HSE06 predicts that the (10-11) facet of strontium titanium oxide (R-3, #148) (8.9 Å thick layer) has a surface energy of 0.68 J/m2.

PBEsol predicts that the (10-10) surface of Y3NiZn2Al3 (P-62m) (18.0 Å film) has a surface energy of 1.44 J/m2.

When B2O3 (phase not stated) is measured, the mean surface energy is 0.096 J/m² (solid). GAM gives the (010) facet of boric oxide-II (9.2 Å thick layer) (remark: doubtful: it includes the strain energy of another functional's geometry) a surface energy of 0.31 J/m2.

LDA gives the (001) facet of Ba2ScO4 (I4/mmm, #139) (6.6 Å thick layer) (remark: doubtful: it includes the strain energy of another functional's geometry) a surface energy of 0.65 J/m2.

r2SCAN predicts that the (010) facet of Ta3MoAs3P (Cm, #8) (8.4 Å thick layer) has a surface energy of 2.42 J/m2.

r2SCAN+SOC predicts that the (110) facet of MoRuAl (I4mm, #107) (4.2 Å thick layer) has a surface energy of 2.63 J/m2.

vdW-DF2 gives the (100) facet of VCr7 (I4/mmm, #139) (8.0 Å thick layer) (remark: doubtful: it includes the strain energy of another functional's geometry) a surface energy of 2.67 J/m2.

HSE06 gives the (110) surface of AgIn2SbTe2 (Cmc21) (13.7 Å film) a surface energy of 0.20 J/m2.

r2SCAN predicts that the (100) facet of SrFeB (P4/nmm, #129) (3.7 Å thick layer) (remark: doubtful: it includes the strain energy of another functional's geometry) has a surface energy of 1.39 J/m2.

HISS predicts that the (001) facet of Y3Sc2 (C2/c, #15) (12.4 Å thick layer) (remark: doubtful: it includes the strain energy of another functional's geometry) has a surface energy of 1.28 J/m2.

r2SCAN gives the (10-10) facet of MgYPd4Sn2 (R-3m, #166) (5.3 Å thick layer) a surface energy of 1.11 J/m2.

WC predicts that the (001) surface of WTiO4 (P21) (15.2 Å film) (remark: doubtful: it includes the strain energy of another functional's geometry) has a surface energy of 1.88 J/m2.